Simulation summary

| Compound | Case | Method | Remark | Result |
|---|---|---|---|---|
| amorphous MgAl2O4 | reaction Mg-O + H2O → Mg-OH + H-O of one molecule with one Mg-O bond, at one 2.27 Å bond picked for a low transition state, with the attacked Mg bonded to 5 O, and the leaving O to 2 Al and 2 Mg at angles of 86°, 89° and 127° to the bond, with the molecule beside it, before it reacts | r2SCAN+rVV10 | a learned potential made the glass; other bonds change too | distance from the attacked Mg to the leaving O 3.13 Å; distance from the attacked Mg to the molecule's O 2.04 Å; distance from the molecule's O to the transferred H 1.06 Å; distance from the leaving O to the transferred H 1.49 Å |
| IrO(EtCp) adsorbed on Ir(211) | - | optB88-vdW//rev-vdW-DF2 | the same calculation in rev-vdW-DF2 missed its lab check | formation energy (against Ir(s), CH4(g), H2O(g) and H2(g)) 5.29 eV |